crystal, symmetry, method, formation energy [eV atom⁻¹]
AsP3, Cm, r2SCAN+rVV10, 0.03
C19H14O2, P-1, r2SCAN+rVV10, -0.08
IrIn3, Pnma, r²SCAN, -0.27
CaThV2O8, I-4m2, r²SCAN, -3.23
LiSc2RuO6, P21/c, r²SCAN, -2.63
V3SIBr6, Cm, r2SCAN+U+rVV10, -0.95
Rb3CuBr5, I422, r2SCAN+U+rVV10, -1.47
C13H7F6N5, C2/c, r2SCAN+rVV10, -0.41
Rb2PaIr3O12, R-3m, r²SCAN, -1.57
BaMg2RhZn, P4/mmm, r²SCAN, -0.29
Eu2AgGa7, P-4m2, r²SCAN, -0.49
SrPtCuIn5, Imm2, r²SCAN, -0.44
La3Mg2Ge4, C2/m, r²SCAN, -0.77
Sr5OSe4, I4, r2SCAN+rVV10, -2.41
C9H6INO, P21/c, r2SCAN+rVV10, 0.05
V2Au3, P4/nmm, r²SCAN, -0.13
MgAg12Zn6, R-3, r²SCAN, -0.04
Ti2Nb4C3Sb3, C2/c, r²SCAN, -0.60
W2IrPt, Pmm2, r²SCAN, -0.28
C14H14MoO6, P-1, r2SCAN+rVV10, -0.34
Ca3PdSi3, Cmcm, r²SCAN, -0.66
Sc3Mg6Ag, P21/m, r²SCAN, -0.05
ZrNi2Pt, I-4m2, r²SCAN, -0.63
SrGeI4, C2/m, r2SCAN+rVV10, -1.10
KBa2Os3O12, R-3m, r²SCAN, -1.72
PtIrTe6, R-3, r2SCAN+rVV10, -0.22
ErNiAl, P-62m, r²SCAN, -0.64
MnPtAl, P63/mmc, r²SCAN, -0.83
TaVB3, Cmcm, r²SCAN, -0.81
AmI2·2H2O, C2/c, r²SCAN, -1.26
CsTl2AgTe2, Pmc21, r2SCAN+rVV10, -0.52
GaUCl5, C2/c, r2SCAN+U, -1.67